Computed values

CrSbF6 [R-3], +1.5% shear strain between [1-100] and [0001]
functional: PET-OMat-S (machine-learned potential)
lowest ω_opt(Γ) (< 0 if imaginary): 38.64 cm⁻¹

ordered Cd0.6Zn0.4S0.2Se0.8 [R3m]
functional: vdW-DF3-opt1
cell volume per atom: 25.3 A^3/atom

CaPtSiGe2 [I4mm]
functional: r2SCAN meta-GGA
ΔEf: -0.61 eV atom⁻¹

BaLaNO [R3m], +1.5% (10-10) biaxial strain
functional: PBEsol+D4
theoretical direct band gap: 1.000 eV